First-principles data

Within r2SCAN on HSE06 geometries, the F$_{\mathrm{i}}$–Mn$_{\mathrm{Ga}}$ pair in hexagonal gallium nitride (charge +1, spin 1, about Cs symmetry, nucleus: Ga with 4 N at 1.93 to 2.01 Å, 3.24 Å from the atom with the most spin, mean of 2 alike) (remark: may be spin-contaminated) is found to have an e²qQ/h for ⁶⁹Ga of 17.5 MHz and a spin density integrated over the atom's Voronoi cell of 0.009 electrons.